Computed values

| crystal | space group | system | experiment | method | remark | ionization potential [eV] |
|---|---|---|---|---|---|---|
| Al5P2As3 | I-4m2 | (100) surface, 4.0 Å film | - | PBEsol | - | 5.62 |
| Al2SeS | - | neutral Se vacancy in a sheet, 36-atom cell | - | PBE | doubtful | 5.64 |
| hexagonal CdTe (11-20) | - | film 11.6 angstroms in thickness | CdTe (F-43m): ionisation energy = 5.78 eV | HSE06@PBE | - | 5.80 |
| Pb2TeS | R-3m | (11-20) surface, 10.9 Å film | - | HSE06 | - | 4.75 |
| monoclinic Cu3AlIn2O6 (010) | C2/m | film 4.7 angstroms in thickness | - | r²SCAN | - | 4.17 |
| rock salt PbTe (001) | - | film 9.6 angstroms in thickness | PbTe (Fm-3m): ionisation energy = 5 eV (photoemission threshold) | LDA | - | 4.75 |
| wurtzite InAs (10-10) | P63mc | film 11.2 angstroms in thickness | InAs (F-43m): ionisation energy = 5.31 eV (photothreshold) | PBEsol+D3 | - | 4.83 |
| trigonal CdZnSSe (11-20) | P3m1 | film 6.1 angstroms in thickness | - | PBEsol | - | 5.97 |